Calculated properties

| crystal | theory | R_Y–C (reacting bond in reactant 1) [Å] | Mayer bond order in reactant 1 of the Y–C bond involved in the reaction | net charge on the Y atom in reactant 1 by Hirshfeld partitioning [e] | d(H–O) of the reacting bond in the second reactant [Å] | H–O Mayer bond order in the second reactant (reacting bond) |
|---|---|---|---|---|---|---|
| gas-phase protolysis YCp3 + CH3OH → Y(CH3O)Cp2 + CpH | ωB97X-D3(BJ) | 2.64 | 1.49 | 0.56 | 0.96 | 0.98 |